First-principles data

Calculations on the reaction [C4H10O3P]* + Ru(chd)(CO)3 → [C4H10O3P]Ru(chd)(CO)2* + CO (Ru(chd)(CO)3 = tricarbonyl(1,3-cyclohexadiene)ruthenium) at a full inhibitor layer of butylphosphonic acid (bound by BuPO3H2 + OH* → PC4H10O3* + H2O; 3.4 per nm²) on a-SiO<sub>2</sub> with a surface OH coverage of 4.1 per nm² (1.45 nm² surface unit cell, gas-phase pressure of 10 Pa) with transition-state theory on rev-vdW-DF2//r2SCAN+rVV10 (remark: not checked against measurements; from a constrained structure, not a true saddle; one patch of a glass that a learned potential made; the slab has a lower form; with estimated vibrations) yield a Arrhenius activation energy of the reaction from the adsorbed state (250 °C) of 1.85 eV, a log10 of the rate constant of the reaction from the adsorbed state in s⁻¹ (250 °C) of -3.9, a log10 of the reverse rate constant in s⁻¹ (250 °C) of 9.6 and a log10 of the reaction probability per collision (250 °C) of -17.6.
With rev-vdW-DF2//r2SCAN+rVV10, we obtain for the reaction [C2H5O]* + Mo(NtBu)2(NMe2)2 → NMe2* + [C2H5O]Mo(NtBu)2(NMe2) (Mo(NtBu)2(NMe2)2 = bis(tert-butylimido)bis(dimethylamido)molybdenum) at a full inhibitor layer of ethanol (bound by EtOH + OH* → C2H5O* + H2O; 5.4 per nm²), less one molecule per cell, on a-Al<sub>2</sub>O<sub>3</sub> with a surface OH coverage of 7.2 per nm² (slab cell with a surface area of 1.11 nm²) (remark: not checked against measurements; crowded by its periodic images; from a constrained structure, not a true saddle; one patch of a glass that a learned potential made; the constraint may raise the top; the slab has a lower form) an activation barrier (from the adsorbed state) of 1.92 eV.
With HSE06 on r2SCAN geometries, we obtain for an O atom (bonded to 1 In and 2 Ga; 3.10 Å from the defect) at an O vacancy (charge 0; the missing O was bonded to 2 Ga and 1 Zn; nearest metals Zn at 1.6 Å, Ga at 1.8 Å, Ga at 1.8 Å, Zn at 3.2 Å and In at 3.4 Å) in amorphous InGaZnO4 (cooled at 270 K/ps) (remark: such values missed their lab check; a learned potential made the glass) a quadrupole coupling C_Q of ¹⁷O of 5.94 MHz.
With DFT-PBEsol, we obtain for interstitial H in a stack of a-Al<sub>2</sub>O<sub>3</sub> between W(110) electrodes, O-enriched by 6.2 per nm² (at a depth of 3.8 Å into the electrode from interface 1, 8.8×10¹³ cm⁻²) (remark: one site in one model; only its sign was checked against measurements) a shift of the electron barrier (positive if the effective work function rises) of 0.02 eV.
Calculations on the gas-phase dissociative ionization e⁻ + Mo(EtCp)(CO)2 → Mo(EtCp)(CO)⁺ + CO + 2 e⁻ with PBE0-D3(BJ)//ωB97X-D3(BJ) (remark: not checked against measurements) yield a thermochemical threshold energy at 0 K of 8.43 eV.
Calculations on bilayer H-MoTe<sub>2</sub> at 0° twist with one layer sliding from the AbA BcB to the AbA CaC configuration (biaxial strain ε = +1%, site order: bottom to top, uppercase = anion) with DFT (LDA) (remark: not checked against measurements) yield a lattice constant (fixed at the lone layer's with this strain) of 3.499 Å, a change in the electrostatic potential step (vacuum above minus below) of 152.6 mV, a switchable 2D polarization (half the magnitude of the change in the vertical dipole per area) of 0.676 pC/m, a sliding barrier of 28.21 meV per unit cell, a sliding barrier per area of 2.660 meV/Å² and a peak interlayer shear stress of 676 MPa.
With ωB97X-D3(BJ), we obtain for the gas-phase ligand exchange Ga(CH3)3 + SiH2I2 → Ga(CH3)2I + SiH2ICH3 a Ga-I distance (new bond in the first product) of 2.49 Å, a Ga-I Mayer bond order (new bond in the first product) of 1.03 and a Hirshfeld charge on the Ga in the first product of 0.47 e.
Calculations on the gas-phase dissociative electron attachment e⁻ + W(NtBu)2 → W(NtBu)⁻ + NtBu with r2SCAN-D4//ωB97X-D3(BJ) (remark: not checked against measurements) yield a thermochemical threshold energy at 0 K of 4.80 eV.
With r2SCAN+rVV10, we obtain for one NH3 molecule in hydrogenated amorphous silicon nitride (SiN:H) with 20% H (modelled as Si44N62H26) (remark: not checked against measurements; the glass is a bond-switching model; for the intact gas, which may also react with the glass; in some cells a lower path may be missing) a barrier to permeation (highest point of the easiest path through the glass, relative to the free gas, median over 5 cells) of 1.74 eV and a barrier to permeation with zero-point energy (highest point of the easiest path through the glass, relative to the free gas, median over 5 cells) of 1.88 eV.
With r2SCAN molecular dynamics, we obtain for one impact of a neutral 35 eV Ar atom on Si(100)-(2×1), with one Br on each dimer atom (incident along the normal, aimed at a point 0.1 Å from the highest Si atom, on a line that passes 0.77 Å from Br 2.1 Å above the top and 0.10 Å from Si at the top, slab at 0 K, depths below the host's highest atom, negative above it) (remark: one trajectory, not a mean) a gain in potential energy (at 163.7 fs) of 19.95 eV and a gain in potential energy (at 499.7 fs) of 14.30 eV.
With optB88-vdW//rev-vdW-DF2, we obtain for the splitting of surface-bound N<sub>2</sub>H<sub>4</sub> into surface-bound NH<sub>2</sub>NH and H on the molybdenum (110) surface already carrying 2.3 cyclopentadienyl ligands per square nanometer (lateral cell area: 1.75 nm²) (remark: the same calculation in rev-vdW-DF2 missed its lab check on clean surfaces' barriers; the barrier may be too high, as the path starts above the reactants' lowest state; the clean surface's cell may differ in width) an energy of the transition state less that on the clean surface, both relative to the gas of 0.44 eV.
Calculations on an In atom (bonded to 6 O; 3.44 Å from the defect) at an O vacancy holding two H (charge 0; as two H on metals; the missing O was bonded to 2 In, 1 Ga and 1 Zn; nearest metals In at 1.8 Å, Ga at 2.1 Å, Zn at 2.4 Å, In at 2.4 Å and In at 3.4 Å) in a-In–Ga–Zn–O with cation ratio In:Ga:Zn = 2:3:1 with DFT-r2SCAN (remark: such values missed their lab check, which had only other elements; a learned potential made the glass) yield a quadrupole coupling C_Q of ¹¹⁵In of 138 MHz and a field-gradient asymmetry η of 0.27.
Calculations on orthorhombic intermetallic Pd<sub>3</sub>Bi in No. 51 (r2SCAN-relaxed structure, c < b < a) with LAK + Boltzmann transport with a constant mean free path (remark: the same calculation in r2SCAN missed its lab check; a component's sign depends on the scattering that is assumed) yield an ordinary weak-field Hall coefficient at 295 K (negative if electron-like) (field along a) of -0.574 ×10⁻¹⁰ m³/C, an ordinary weak-field Hall coefficient at 295 K (negative if electron-like) (field along b) of -3.44 ×10⁻¹⁰ m³/C, an ordinary weak-field Hall coefficient at 295 K (negative if electron-like) (field along c) of -0.687 ×10⁻¹⁰ m³/C and an ordinary weak-field Hall coefficient at 295 K (negative if electron-like) (averaged over directions) of -1.57 ×10⁻¹⁰ m³/C.
With TASK on r2SCAN geometries, we obtain for SnO2 (P42/mnm) with F on 3.12% of the O sites (1.7×10²¹ cm⁻³) (periodic array of neutral dopants, at the undoped r2SCAN lattice, no spin-orbit coupling) (remark: not checked against measurements) a band velocity relative to the undoped band's (corrected for the array's band folding, at the Fermi surface) of 1, a spectral weight kept by the unfolded band (at the Fermi surface) of 98 %, a share of the band on F (at the Fermi surface) of 1.0 % and a share of the band on the replaced atom before doping (at the Fermi surface) of 1.5 %.
Calculations on an F atom (in C4F5; bonded to C; F-C 1.37 Å; one of 3 alike) of reacted hexafluorobutadiene (split into C4F5 (on N) and F (on Si)) on NH<sub>2</sub>/NH-terminated a-Si<sub>3</sub>N<sub>4</sub> (4.3 NH<sub>2</sub> nm⁻², 4.3 NH nm⁻²) (areal coverage of 0.86 per square nanometer) with r2SCAN+rVV10 (remark: one small patch, and a learned potential made the glass; the surface is metastable, as it has a lower form; other products may be lower) yield a height above the adsorbate-free surface's top heavy atom of 1.9 Å.
Calculations on the isolated neutral Al–Xe diatomic system (unrestricted formalism, lowest electronic state obtained) with scalar-relativistic LDA (remark: unlike r2SCAN's) yield a net number of unpaired spins (0.45 Å apart) of 3.
Calculations on one Li atom on free-standing monolayer 1H-MoS<sub>2</sub> with one S vacancy in the top face, under 2% biaxial tensile strain with HSE06+rVV10 on r2SCAN+rVV10 geometries (remark: not checked against measurements; assumes that the spin changes freely) yield a barrier to pass through the sheet from where it lands (from above) of 3.88 eV and a barrier to pass through the sheet from where it lands (from below) of 3.91 eV.
With r2SCAN+rVV10, we obtain for SiMe2(NMe2)2 adsorbed on W(110), with half a layer of O in threefold hollows (2×1) (intact molecule, surface coverage 0.88 nm^-2) a net Bader charge on the adsorbate of 0.27 e and a work function change on adsorption of -1.32 eV.
With ωB97M-V//ωB97X-D3(BJ), we obtain for gaseous ReO3(OMe) (name: methoxotrioxorhenium) (remark: not checked against measurements) a vertical ionization energy of 11.74 eV, an adiabatic ionization energy of 11.20 eV and an adiabatic electron affinity of 1.56 eV.
Calculations on the Si-terminated tetragonal MoSi<sub>2</sub>(112) surface with one Si atom at 4.4 Å depth replaced by F with RPBE on rescaled rev-vdW-DF2 geometries (remark: the same calculation in rev-vdW-DF2 missed its lab check on pure metals) yield a substitution energy (F taken from gaseous HF minus ½ H2, Si returned to solid Si) of 3.76 eV.
With r2SCAN+rVV10, we obtain for atomic Cl adsorbed on bare Si0.5Ge0.5(100), with buckled dimers (p(2×2)) (surface concentration 0.82E14 cm-2) (remark: one random arrangement of the alloy) a net Bader charge on the adsorbate of -0.79 e, a vacuum level shift on adsorption of 0.13 eV and a magnitude of the adsorbate's Hirshfeld spin moment of 0.00 μB.
Calculations on the reaction Ru(EtCp)2 → C14H17Ru* + H* (by C-H scission; Ru(EtCp)2 = bis(ethylcyclopentadienyl)ruthenium) at a full inhibitor layer of acetic acid (bound by AcOH → C2H3O2* + ½ H2; 6.7 per nm²), less one molecule per cell, on clean copper (111) surface (1.48 nm² surface unit cell, gas-phase pressure of 10 Pa) with transition-state theory on r2SCAN+rVV10 (remark: not checked against measurements; an unconfirmed saddle; the inhibitors move aside, over an unknown barrier; with estimated vibrations) yield a Arrhenius activation energy of the reaction from the adsorbed state (250 °C) of 1.53 eV, a log10 of the prefactor of the reaction from the adsorbed state in s⁻¹ (250 °C) of 13.9, a log10 of the rate constant of the reaction from the adsorbed state in s⁻¹ (250 °C) of -0.9, a log10 of the reverse rate constant in s⁻¹ (250 °C) of 8.2 and a log10 of the reaction probability per collision (250 °C) of -13.1.
With rev-vdW-DF2//r2SCAN+rVV10, we obtain for (benzene)(1,3-cyclohexadiene)ruthenium adsorbed on a full inhibitor layer of aniline (bound by aniline → C6H6N* + ½ H2; 4.5 per nm²) on pristine (100) surface of TiN (slab cell with a surface area of 1.78 nm²) (remark: not checked against measurements) a molecular adsorption energy (negative if bound) of -0.50 eV.
With r2SCAN+rVV10, we obtain for an isolated Cu adatom on Ru(0001) with 25% Ta in the top layer (remark: this method missed its lab check on metal adatoms; the added element's arrangement is assumed) an adsorption energy from the free atom (negative if bound) of -3.897 eV.